Simulation summary

Compound & Space group & System & Method & Total energy per atom referenced to zero strain [meV/atom] & Uniaxial stress σ (positive in tension) [GPa] \\
\hline
zinc-blende cadmium telluride & F-43m, No. 216 & under uniaxial strain of +1.5% in the [001] direction & PET-OMat-S (machine-learned potential) & 0.600 & 0.346 \\